Calculated properties

SeIBr (Cm)
functional: r²SCAN+rVV10
nearest-neighbour Se–Br distance: 2.35 Å
NN Se–Se separation: 2.35 Å
nearest-neighbour Se–I distance: 2.62 Å
nearest-neighbour I–Br distance: 2.94 Å

Mg<sub>5</sub>Rh<sub>4</sub>Ir (P4/mmm, tetragonal)
functional: r2SCAN meta-GGA
nearest-neighbour Mg–Rh distance: 2.67 Å
nearest-neighbour Mg–Ir distance: 2.68 Å

TlCuPdCl<sub>6</sub> (C2, monoclinic)
functional: r²SCAN+rVV10
nearest-neighbour Cu–Cl distance: 2.27 Å
nearest-neighbour Pd–Cl distance: 2.33 Å
nearest-neighbour Tl–Cl distance: 3.06 Å

HfPdAgAl (F-43m)
functional: r2SCAN meta-GGA
nearest-neighbour Hf–Ag distance: 2.80 Å
nearest-neighbour Hf–Pd distance: 2.80 Å
nearest-neighbour Pd–Al distance: 2.80 Å

MgNiAgIn (F-43m)
functional: r2SCAN meta-GGA
nearest-neighbour Mg–Ag distance: 2.78 Å
nearest-neighbour Ni–In distance: 2.78 Å

C4H8Cl3GaO (P21/m)
functional: r²SCAN+rVV10
nearest-neighbour H–C distance: 1.09 Å
nearest-neighbour C–O distance: 1.47 Å
nearest-neighbour Ga–O distance: 1.94 Å
nearest-neighbour Ga–Cl distance: 2.15 Å

La8CuMn7O24 (P4/mmm)
functional: r²SCAN+U
nearest-neighbour Mn–O distance: 1.88 Å
nearest-neighbour Cu–O distance: 1.97 Å
nearest-neighbour La–O distance: 2.72 Å

Lu<sub>5</sub>Ga<sub>3</sub> (P6<sub>3</sub>/mcm, hexagonal)
functional: r2SCAN meta-GGA
nearest-neighbour Lu–Ga distance: 2.92 Å

Tl<sub>4</sub>Tb<sub>3</sub>TmS<sub>8</sub> (R-3m, rhombohedral)
functional: r²SCAN+rVV10
nearest-neighbour Tm–S distance: 2.71 Å
nearest-neighbour Tb–S distance: 2.75 Å
nearest-neighbour Tl–S distance: 3.20 Å

CaNi2SiP (I4mm)
functional: r2SCAN meta-GGA
nearest-neighbour Ni–P distance: 2.27 Å
nearest-neighbour Ni–Si distance: 2.29 Å
nearest-neighbour Ca–P distance: 3.01 Å

Na<sub>2</sub>CuPd<sub>2</sub>O<sub>6</sub> (C2/m, monoclinic)
functional: r²SCAN+U
nearest-neighbour Cu–O distance: 1.95 Å
nearest-neighbour Pd–O distance: 2.00 Å
nearest-neighbour Na–O distance: 2.36 Å

MgRh<sub>2</sub>Al<sub>2</sub> (P4/mbm, tetragonal)
functional: r2SCAN meta-GGA
nearest-neighbour Rh–Al distance: 2.53 Å
nearest-neighbour Mg–Rh distance: 2.71 Å

Rb4PbNp3O12 (Im-3m)
functional: r²SCAN+U
nearest-neighbour Np–O distance: 1.91 Å
nearest-neighbour Pb–O distance: 2.45 Å
nearest-neighbour Rb–O distance: 3.09 Å

Pa<sub>2</sub>RhC<sub>2</sub> (I4/mmm, tetragonal)
functional: r2SCAN meta-GGA
nearest-neighbour Rh–C distance: 2.15 Å
nearest-neighbour Pa–C distance: 2.32 Å

Zr<sub>5</sub>AgSn<sub>3</sub> (P6<sub>3</sub>/mcm, hexagonal)
functional: r2SCAN meta-GGA
nearest-neighbour Zr–Ag distance: 2.89 Å
nearest-neighbour Zr–Sn distance: 2.96 Å
NN Zr–Zr separation: 2.96 Å

RbCrF<sub>6</sub> (R-3, rhombohedral)
functional: r²SCAN+U
nearest-neighbour Cr–F distance: 1.77 Å
nearest-neighbour Rb–F distance: 2.94 Å